compound  space group  functional  formation energy [eV per atom]
Rh3Sn  #194  DFT (PBEsol)  -0.27